Simulation summary

DFT (PBEsol) run on SrPtIn4 (#63), (110) surface, thickness t = 4.4 Å finished: DOS within ~0.2 eV of EF = 0.698 states/eV per atom
rev-vdW-DF2 run on La2Pd6Zn (P-3m1), (0001) surface, 11.7 Å film finished: DOS within ~0.2 eV of EF = 0.202 states/eV per atom
DFT (r2SCAN) run on MnBiO4 (#65), (010) surface, thickness t = 13.5 Å finished: DOS within ~0.2 eV of EF = 0.159 states/eV per atom, DOS spin polarization near EF = 94.08 %, largest atomic spin magnetic moment = 3.130 μ_B
r2SCAN+D3(BJ) run on Bi3Se4 (#166), 2D sheet, 1L finished: DOS within ~0.2 eV of EF = 0.336 states/eV per atom
MS1 run on Ti4C (#166), (10-11) surface, thickness t = 10.3 Å finished: DOS within ~0.2 eV of EF = 0.965 states/eV per atom
r2SCAN+rVV10 run on Ta4Mo3 (#12), (100) surface, thickness t = 15.2 Å finished: DOS within ~0.2 eV of EF = 0.734 states/eV per atom
hybrid DFT (HSE06) run on Ca3Mg2In3 (#71), (010) surface, thickness t = 12.3 Å finished: DOS within ~0.2 eV of EF = 0.514 states/eV per atom
HISS+SOC run on BaPdP (P63/mmc) finished: DOS within ~0.2 eV of EF = 0.251 states/eV per atom
N12 run on Sr4RhAg (C2/c), (010) surface, 14.4 Å film finished: DOS within ~0.2 eV of EF = 0.679 states/eV per atom
DFT (PBEsol) run on ordered W1.5Mo0.5Cr (#123), (110) surface, thickness t = 8.6 Å finished: DOS within ~0.2 eV of EF = 0.911 states/eV per atom
r2SCAN+rVV10 run on LaYAgAl (#216), (110) surface, thickness t = 10.4 Å finished: DOS within ~0.2 eV of EF = 0.857 states/eV per atom
DFT (PBEsol) run on SrPdIn (#62), (001) surface, thickness t = 8.5 Å finished: DOS within ~0.2 eV of EF = 0.634 states/eV per atom
DFT (PBEsol) run on Y2Pt6Al, (001) film, about 12 Å thick (on the ordered crystal's own axes) finished: DOS within ~0.2 eV of EF = 0.457 states/eV per atom
DFT (r2SCAN) run on Ni5SnAs2, film, in (001) orientation,, ≈11-Å-thick layer with the outermost As substituted by P, indices in the ordered crystal's lattice basis finished: DOS within ~0.2 eV of EF = 0.600 states/eV per atom
DFT (PBEsol) run on Ca4Zn3Sn (#166), (10-10) surface, thickness t = 4.5 Å finished: DOS within ~0.2 eV of EF = 0.859 states/eV per atom
DFT (PBEsol) run on Co2Ag2Cu (#12), (001) surface, thickness t = 11.0 Å finished: DOS within ~0.2 eV of EF = 1.138 states/eV per atom, DOS spin polarization near EF = -72.16 %, largest atomic spin magnetic moment = 1.782 μ_B
r2SCAN+D3(BJ)-ATM run on Sc6Sb5Se (#12), (010) surface, thickness t = 18.3 Å finished: DOS within ~0.2 eV of EF = 0.349 states/eV per atom
r2SCAN+rVV10 run on IrCo2Ni (P-6m2), (11-20) surface, 6.5 Å film finished: DOS within ~0.2 eV of EF = 0.843 states/eV per atom, DOS spin polarization near EF = -52.41 %, largest atomic spin magnetic moment = 2.194 μ_B
DFT (r2SCAN) run on Hf3Te (#82), (100) surface, thickness t = 11.1 Å finished: DOS within ~0.2 eV of EF = 0.802 states/eV per atom
DFT (r2SCAN) run on ZrRhAs (#189), (10-10) surface, thickness t = 5.7 Å (remark: doubtful: the cells may differ in a second way, such as a distortion that only some of them made, so their differences needn't come from the stated change) finished: DOS within ~0.2 eV of EF = 0.806 states/eV per atom
DFT (r2SCAN) run on Hf3RuZn2 (#123), (110) surface, thickness t = 6.9 Å finished: DOS within ~0.2 eV of EF = 0.999 states/eV per atom
hybrid DFT (HSE06) run on ScGeSe3 (#36), 2D sheet, 1L finished: DOS within ~0.2 eV of EF = 0.187 states/eV per atom
DFT (PBEsol) run on Ir2PdGa3 (#123), (110) surface, thickness t = 6.2 Å finished: DOS within ~0.2 eV of EF = 0.564 states/eV per atom
DFT (r2SCAN) run on Zr4NiGa (#97), (100) surface, thickness t = 13.3 Å finished: DOS within ~0.2 eV of EF = 1.152 states/eV per atom